First-principles data

BiNbO5(100) surface (P-1)
functional: r²SCAN
surface energy: 0.74 J/m²